AcSbSiO6 (space group P312) by r²SCAN → density 6.60 g/cm³, energy above competing phases 38 meV/atom, cohesive energy 5.79 eV/atom